First-principles data

triclinic Ti₄CO₅ in P1̄, neutral Ti vacancy defect (VTi) (next to 2 C and 4 O), supercell size: 30 atoms / r²SCAN / D(E) averaged from about 0.4 eV below to about 0.4 eV above EF: 0.247 states/eV per atom